DFT results

When Na1 S1 Sb1 Te1 [Pmm2, No. 25] is calculated with PBE, the d_max from Na to its first coordination shell is 3.055 Å. When Na2IrO3 [C2/m] (-3% biaxial strain in the (001) plane) is calculated with PBE, the d_max from Na to its first coordination shell is 2.476 Å and the perpendicular strain ε⊥ along the (001) normal is 2.253 %. When Na3BiO4 [Cmmm] is calculated with PBEsol, the d_max from Na to its first coordination shell is 2.669 Å. We ran PBEsol on As4 Cu6 K3 Na3 [Cm, No. 8] ((001)-plane biaxial strain: -2.25%) and found that its d_max from Na to its first coordination shell is 3.862 Å and its perpendicular strain ε⊥ along the (001) normal is 2.963 %. We ran r2SCAN on NaSb [P21/c] (-0.8% biaxial strain in the (100) plane) and found that its d_max from Na to its first coordination shell is 3.593 Å and its perpendicular strain ε⊥ along the (100) normal is 0.495 %. We ran r2SCAN on Na4 O8 S1 Se1 [F222, No. 22] (uniaxial strain ∥ [100]: -1.2%) and found that its d_max from Na to its first coordination shell is 2.557 Å and its mean lateral strain ε_lat is 0.350 %. We ran PBEsol on Na2Zn2CSe [P4mm] (+2.4% uniaxial strain along [001], other dimensions held) (remark: doubtful) and found that its d_max from Na to its first coordination shell is 3.090 Å. When Na2SO4-V ((001)-plane biaxial strain: -1.5%) is calculated with r2SCAN, the d_max from Na to its first coordination shell is 2.461 Å and the perpendicular strain ε⊥ along the (001) normal is 0.593 %. We ran LDA on Na1 S1 Se1 Ti1 [Pmm2, No. 25] ((001)-plane biaxial strain: +1%) and found that its d_max from Na to its first coordination shell is 2.796 Å and its perpendicular strain ε⊥ along the (001) normal is -1.123 %. We ran PBE on C1 Na2 O3 [C2/m, No. 12] ((001)-plane biaxial strain: -2.4%) and found that its d_max from Na to its first coordination shell is 2.664 Å and its perpendicular strain ε⊥ along the (001) normal is 2.671 %.